OH-covered amorphous HfO2 (6.7 nm⁻²) at a HCl coverage of 5.0 nm⁻², 1.20 nm² cell | r2SCAN+rVV10 (remark: a rebuilt layer, which a real surface needn't reach; from a provisional projection; one patch of a glass that a learned potential made) | initial mean ICOHP of intact Hf–O backbonds, surface Hf later bonded to 1 added Cl -4.23 eV | bond-averaged ICOHP for intact back bonds from surface Hf with 1 added Cl to neighboring O, after modification -4.26 eV
S-substituted amorphous InGaZnO4 (1.7 O/nm² replaced, initially bare surface), 1.16 nm² cell | r2SCAN+rVV10 (remark: from a provisional projection; one patch of a glass that a learned potential made) | initial mean ICOHP of intact Zn–O backbonds, surface Zn later bonded to 1 added S -1.80 eV | bond-averaged ICOHP for intact back bonds from surface Zn with 1 added S to neighboring O, after modification -1.77 eV